{"formula": "trigonal ordered TiS0.5Se1.5", "sg": "P3m1, trigonal", "case": "point defect As_Se (site 2 of 3), 1 out of 12", "xc": "PET-MAD-S 1.6 (machine-learned potential)", "remark": "doubtful: it includes the strain energy of another functional's geometry", "substitution energy [eV]": 1.65}
{"formula": "cubic Ti4GeC3", "sg": "P-43m, cubic", "case": "point defect P_Ge, 1 out of 4", "xc": "PET-OMAD-S+D3(BJ) (machine-learned potential)", "substitution energy [eV]": -2.44}
{"formula": "NbMoSe4", "sg": "P-6m2", "case": "Cl substituting for Se (next to 3 Nb), 1 in 16", "xc": "DFT-PBE", "remark": "doubtful: it includes the strain energy of another functional's geometry", "substitution energy [eV]": -1.25}
{"formula": "Cd2SeTe", "sg": "P3m1", "case": "Bi substituting for Te, 1 in 9", "xc": "PBE+D3(BJ)", "remark": "doubtful: it includes the strain energy of another functional's geometry", "substitution energy [eV]": 1.87}
{"formula": "hexagonal SnMoS4", "sg": "P-6m2, hexagonal", "case": "point defect Hf_Sn, -2% biaxial strain in the (0001) plane, 1/4 doping", "xc": "PBE+D3(BJ)", "substitution energy [eV]": -3.81}
{"formula": "GeBi2Te4", "sg": "R3m", "case": "Si substituting for Bi (site 2 of 2), 1 in 8", "xc": "rev-vdW-DF2", "substitution energy [eV]": 0.88}
{"formula": "Al2SeS", "sg": "R3m", "case": "Ge substituting for Al (next to 1 Al and 3 Se), 1 in 14", "xc": "PBE+D3(BJ)", "substitution energy [eV]": 1.68}
{"formula": "2H-ZnS", "case": "point defect Al_Zn, 1 out of 18", "xc": "MACE-MPA-0 (machine-learned potential)", "substitution energy [eV]": -0.55}
{"formula": "monoclinic In2Al2AsSb3", "sg": "Pm, monoclinic", "case": "point defect P_As (site 1 of 2), 1 out of 4", "xc": "PET-OMat-S+D3(BJ) (machine-learned potential)", "substitution energy [eV]": -0.05}
{"formula": "HfTiSSe3", "sg": "P3m1", "case": "As substituting for Se (site 3 of 3), 1 in 12", "xc": "PET-OMAD-S (machine-learned potential)", "remark": "doubtful: it includes the strain energy of another functional's geometry", "substitution energy [eV]": 1.61}
{"formula": "rutile IrO2", "case": "point defect F_O, 1 out of 16", "xc": "DFT-PBE", "substitution energy [eV]": 0.33}
{"formula": "rhombohedral GaAlAsBi", "sg": "R3m, rhombohedral", "case": "point defect Pb_Ga, 1 out of 7", "xc": "DFT-PBE", "remark": "doubtful: it includes the strain energy of another functional's geometry", "substitution energy [eV]": 1.23}
{"formula": "monoclinic ordered PtGe0.25Si0.75", "sg": "Pm, monoclinic", "case": "point defect Co_Pt (site 3 of 4), 1 out of 16", "xc": "PET-OMat-S (machine-learned potential)", "substitution energy [eV]": 0.28}
{"formula": "cubic ordered Al0.75Ga0.25As", "sg": "P-43m, cubic", "case": "point defect In_Ga, 1 out of 4", "xc": "RPBE", "remark": "doubtful: it includes the strain energy of another functional's geometry", "substitution energy [eV]": 0.31}
{"formula": "vacancy-ordered double perovskite Cs2SnCl6", "case": "point defect Ba_Cs, 1 out of 8", "xc": "DFT-PBE", "substitution energy [eV]": -1.11}
{"formula": "Pb2STe", "sg": "R-3m", "case": "Cl substituting for S, 1 in 7", "xc": "PET-OMat-S (machine-learned potential)", "substitution energy [eV]": -0.81}
{"formula": "C11b MoGe2", "case": "point defect W_Mo, +1% biaxial strain in the (001) plane, 1/9 doping", "xc": "SevenNet-l3i5 (machine-learned potential)", "substitution energy [eV]": 0.57}
{"formula": "rhombohedral MnS", "sg": "R-3m, rhombohedral", "case": "point defect As_S, 1 out of 14", "xc": "SevenNet-l3i5 (machine-learned potential)", "substitution energy [eV]": 1.60}
{"formula": "hexagonal ZrN", "sg": "P6_3/mmc, hexagonal", "case": "point defect Nb_Zr, 1 out of 18", "xc": "DFT-PBEsol", "substitution energy [eV]": 1.25}
{"formula": "rock-salt TiN", "sg": "Fm-3m, cubic", "case": "point defect S_N, 1 out of 16", "xc": "DFT-PBEsol", "substitution energy [eV]": 3.02}
{"formula": "rhombohedral AuInTe2", "sg": "R3m, rhombohedral", "case": "point defect As_Te (next to 3 Au and 1 In), 1 out of 14", "xc": "DFT-PBEsol", "substitution energy [eV]": 0.14}
{"formula": "trigonal Sn2PtS4Se2", "sg": "P3m1, trigonal", "case": "point defect Te_Se (next to 3 Pt), 1 out of 8", "xc": "DFT-PBE", "remark": "doubtful: it includes the strain energy of another functional's geometry", "substitution energy [eV]": 0.26}
{"formula": "monoclinic K2NaGaAs2", "sg": "C2/c, monoclinic", "case": "point defect Ti_Ga, 1 out of 4", "xc": "DFT-r2SCAN", "substitution energy [eV]": -0.50}
{"formula": "pyrite-type CdS2", "case": "point defect Sb_S, 1 out of 16", "xc": "DFT-r2SCAN", "substitution energy [eV]": 1.52}
{"formula": "trigonal Mo3CrN4", "sg": "P-3m1, trigonal", "case": "point defect In_Cr, 1 out of 4", "xc": "DFT-PBEsol", "substitution energy [eV]": 3.98}
{"formula": "stishovite (SiO2)", "sg": "P4_2/mnm, tetragonal", "case": "point defect Bi_Si, 1 out of 8", "xc": "DFT-r2SCAN", "remark": "doubtful", "substitution energy [eV]": 10.18}
{"formula": "trigonal Ti3Co3Ge2Si", "sg": "P3, trigonal", "case": "point defect Ga_Ge (next to 6 Co and 3 Ti), 1 out of 6", "xc": "DFT (LDA)", "remark": "doubtful: it includes the strain energy of another functional's geometry", "substitution energy [eV]": 0.55}
{"formula": "monoclinic SnGeSiN4", "sg": "Pm, monoclinic", "case": "point defect In_Sn (site 1 of 2), 1 out of 4", "xc": "DFT-r2SCAN", "substitution energy [eV]": 1.56}
{"formula": "cubic Mo", "sg": "Im-3m, cubic", "case": "point defect Mn_Mo, 1 out of 32", "xc": "DFT-PBEsol", "remark": "doubtful: it includes the strain energy of another functional's geometry", "substitution energy [eV]": 0.50}
{"formula": "In2Ga3AlN6", "sg": "P3m1", "case": "O substituting for N (site 2 of 6), 1 in 18", "xc": "DFT-r2SCAN", "remark": "doubtful", "substitution energy [eV]": -1.54}
{"formula": "GeSi5N8", "sg": "Pm", "case": "O substituting for N (site 8 of 8), 1 in 16", "xc": "DFT (LDA)", "remark": "doubtful: it includes the strain energy of another functional's geometry", "substitution energy [eV]": 1.11}
{"formula": "rutile MgF2", "sg": "P42/mnm", "case": "S substituting for F, under +1.5% of biaxial strain in the (001) plane, 1 in 16", "xc": "RPBE", "remark": "doubtful: it includes the strain energy of another functional's geometry", "substitution energy [eV]": 6.86}